* hexagonal gallium mononitride (P6$_3$mc, no. 186), deformation-type intrinsic stacking fault (I2) on (0001), under 3% tensile strain along the plane's normal, counting the work against that constant stress: LDA on r²SCAN geometries change in electron potential energy across the fault in the direction of the cation face -0.120 eV
* cubic aluminium antimonide (F$\bar{4}$3m, no. 216), (111) intrinsic stacking fault, under 3% tensile strain along the plane's normal, counting the work against that constant stress: PBEsol on r²SCAN geometries change in electron potential energy across the fault in the direction of the cation face 0.005 eV
* BN (F-43m), intrinsic stacking fault on (111): PBEsol on r²SCAN geometries change in electron potential energy across the fault in the direction of the cation face 0.082 eV
* cubic carborundum (F$\bar{4}$3m, no. 216), coherent (111) twin boundary, a rotation twin: LDA on r²SCAN geometries change in electron potential energy across the fault in the direction of the cation face 0.122 eV
* hexagonal cadmium(II) selenide (P6$_3$mc, no. 186), I1-type BSF on (0001): PBEsol on r²SCAN geometries change in electron potential energy across the fault in the direction of the cation face -0.022 eV
* BeO (P63mc), inclusion of four cubically stacked layers on (0001), both faces together: LDA on r²SCAN geometries change in electron potential energy across the fault in the direction of the cation face -0.537 eV
* AlAs (F-43m), intrinsic stacking fault on (111): HSE06 on r²SCAN geometries change in electron potential energy across the fault in the direction of the cation face 0.052 eV
* cubic zinc monoselenide (F$\bar{4}$3m, no. 216), three-layer (111) twin lamella, both faces together: LDA on r²SCAN geometries change in electron potential energy across the fault in the direction of the cation face 0.001 eV
* cubic cadmium monosulfide (F$\bar{4}$3m, no. 216), three-layer (111) twin lamella, both faces together: LDA on r²SCAN geometries change in electron potential energy across the fault in the direction of the cation face 0.059 eV
* hexagonal zinc monoxide (P6$_3$mc, no. 186), I1-type BSF on (0001): LDA on r²SCAN geometries change in electron potential energy across the fault in the direction of the cation face -0.072 eV
* cubic cadmium(II) telluride (F$\bar{4}$3m, no. 216), (111) intrinsic stacking fault, under 2% tensile biaxial strain in the plane: HSE06 on r²SCAN geometries change in electron potential energy across the fault in the direction of the cation face 0.034 eV
* cubic aluminum monophosphide (F$\bar{4}$3m, no. 216), (111) intrinsic stacking fault: HSE06 on r²SCAN geometries change in electron potential energy across the fault in the direction of the cation face 0.072 eV
* cubic gallium monophosphide (F$\bar{4}$3m, no. 216), (111) intrinsic stacking fault: HSE06 on r²SCAN geometries change in electron potential energy across the fault in the direction of the cation face 0.000 eV
* cubic gallium(III) antimonide (F$\bar{4}$3m, no. 216), (111) lamella of four hexagonal-stacked layers, both faces together: LDA on r²SCAN geometries change in electron potential energy across the fault in the direction of the cation face -0.041 eV
* ZnS (F-43m), coherent twin boundary on (111), a rotation twin, under 2% compressive biaxial strain in the plane: PBEsol on r²SCAN geometries change in electron potential energy across the fault in the direction of the cation face -0.002 eV
* cubic aluminium nitride (F$\bar{4}$3m, no. 216), extrinsic stacking fault (ESF) on (111): LDA on r²SCAN geometries change in electron potential energy across the fault in the direction of the cation face 0.485 eV
* cubic indium monoantimonide (F$\bar{4}$3m, no. 216), coherent (111) twin boundary, a rotation twin, under 3% compressive strain along the plane's normal, counting the work against that constant stress: PBEsol on r²SCAN geometries change in electron potential energy across the fault in the direction of the cation face 0.002 eV
* cubic zinc telluride (F$\bar{4}$3m, no. 216), coherent (111) twin boundary, a rotation twin, under 2% compressive biaxial strain in the plane: LDA on r²SCAN geometries change in electron potential energy across the fault in the direction of the cation face -0.018 eV
* hexagonal indium mononitride (P6$_3$mc, no. 186), I1-type BSF on (0001): LDA on r²SCAN geometries change in electron potential energy across the fault in the direction of the cation face -0.087 eV
* cubic gallium monoarsenide (F$\bar{4}$3m, no. 216), coherent (111) twin boundary, a rotation twin: HSE06 on r²SCAN geometries change in electron potential energy across the fault in the direction of the cation face 0.001 eV
* cubic beryllium telluride (F$\bar{4}$3m, no. 216), three-layer (111) twin lamella, both faces together: HSE06 on r²SCAN geometries change in electron potential energy across the fault in the direction of the cation face -0.041 eV
* cubic indium monoarsenide (F$\bar{4}$3m, no. 216), coherent (111) twin boundary, a rotation twin, under 2% tensile biaxial strain in the plane: PBEsol on r²SCAN geometries change in electron potential energy across the fault in the direction of the cation face 0.020 eV